First-principles data

gaseous NbBr; PBE0-D3(BJ); permanent dipole moment: 3.88 D; HOMO eigenvalue: -5.38 eV; theoretical frontier orbital energy gap: 2.72 eV; zero-point energy (ZPE): 1.7 kJ/mol; absolute entropy at 298 K (standard state): 270 J/(mol K); harmonic wavenumber of the most intense infrared absorption: 277 1/cm
MgCp2 adsorbed on Mo(110), with half a layer of O in threefold hollows (2×1), coverage 0.89 per nm², intact; r2SCAN+rVV10 (remark: partly dissociated, with a bond stretched by over 18%); total Bader charge summed over the adsorbate atoms, net of nuclear charge: 0.44 e; Φ(with adsorbate) − Φ(without adsorbate): -0.73 eV